First-principles data

Calculations on KBaBiUO7 in P21/m, no. 11 with derived from AMSET without the carriers' screening of phonons (r2SCAN's bands fitted to HSE06's, with spin-orbit coupling), and from the phonons' Boltzmann equation (r2SCAN) yield a peak figure of merit with electrons at 900 K for the lattice scaled from 300 K of 0.080.

Calculations on sodium lanthanum antimonide (Na6LaSb3) in R-3m, no. 166 (temperature: 900, bands: hse06, carriers: electrons, doping: 19) with derived from AMSET without the carriers' screening of phonons (r2SCAN's bands fitted to HSE06's, with spin-orbit coupling), and from the phonons' Boltzmann equation (r2SCAN) yield a peak figure of merit with electrons at 900 K for the lattice scaled from 300 K of 1.62.